Calculations on a neutral iodine vacancy in TlCsClI (P4mm) (32-atom simulation cell) with GGA-PBEsol (remark: doubtful) yield a net spin magnetization integrated over the cell of 0.500 Bohr magnetons and a maximum local spin moment of 0.014 Bohr magnetons.

With PBEsol+U, we obtain for vanadium incorporated on the chromium sublattice in CrLi₂O₄ (Cmcm) (x_V = 12.5%) a net spin magnetization integrated over the cell of 1 Bohr magnetons and a maximum local spin moment of 0.254 Bohr magnetons.

Calculations on a neutral phosphorus antisite on the aluminum site in AlInPSb (P3m1) (36-atom simulation cell) with GGA-PBEsol (remark: doubtful) yield a net spin magnetization integrated over the cell of 0.220 Bohr magnetons and a maximum local spin moment of 0.020 Bohr magnetons.

With GGA-PBE, we obtain for Ta substituting for Ge in Hf2GeSiO8 (I-4m2) (1 in 4) a net spin magnetization integrated over the cell of 1 Bohr magnetons and a maximum local spin moment of 0.584 Bohr magnetons.

With GGA-PBEsol, we obtain for lead incorporated on the bismuth sublattice in BiLaO₃ (R3c) (1/6 substitution) a net spin magnetization integrated over the cell of 1 Bohr magnetons and a maximum local spin moment of 0.208 Bohr magnetons.

With r2SCAN meta-GGA, we obtain for a neutral nitrogen vacancy (site 2 of 8) in GeSi₅N₈ (Pm) (28-atom simulation cell) a net spin magnetization integrated over the cell of 1 Bohr magnetons and a maximum local spin moment of 0.226 Bohr magnetons.

With DFT-LDA, we obtain for selenium incorporated on the chlorine sublattice in corderoite (Hg₃S₂Cl₂) (I2₁3) (x_Se = 25%) (remark: doubtful: the moment doesn't fit the electron count, so bands are partly filled on this k-mesh) a net spin magnetization integrated over the cell of 0.568 Bohr magnetons and a maximum local spin moment of 0.219 Bohr magnetons.

Calculations on bromine incorporated on the sulfur sublattice in HfSSe (P3m1) (1/9 substitution) with GGA-PBE (remark: doubtful) yield a net spin magnetization integrated over the cell of 0.000 Bohr magnetons and a maximum local spin moment of 0.000 Bohr magnetons.